DFT results

H2O* → OH* + H* on Ru(10-15) precovered with 1.2 dmpd nm⁻², 1.69 nm² cell, dmpd: 2,4-dimethylpentadienyl; rev-vdW-DF2 (remark: this method missed its lab check on clean surfaces' barriers; any barrier to entering the layer is left out); apparent activation energy relative to the gas-phase reactant: -0.23 eV
reaction Mo(PhMe)2* → Mo(cyclo[C(CH2)CHCHCHCHCH])(PhMe)* + H* on Mo(110) precovered with 9.1 O per nm², 1.75 nm² cell; r2SCAN+rVV10//rev-vdW-DF2 (remark: the same calculation in rev-vdW-DF2 missed its lab check on clean surfaces' barriers; the barrier may be too high, as the path starts above the reactants' lowest state; the layer rearranges into a higher form than its reference, and a lower one may exist; any barrier to entering the layer is left out); apparent activation energy relative to the gas-phase reactant: -0.65 eV
reaction (CH3)2NNH2* → N(CH3)2* + NH2* on Ir(111) precovered with 2.5 Me-amd per nm², 1.61 nm² cell, Me-amd: N,N'-dimethylacetamidinate; optB88-vdW//rev-vdW-DF2 (remark: the same calculation in rev-vdW-DF2 missed its lab check on clean surfaces' barriers; any barrier to entering the layer is left out); apparent activation energy relative to the gas-phase reactant: -0.90 eV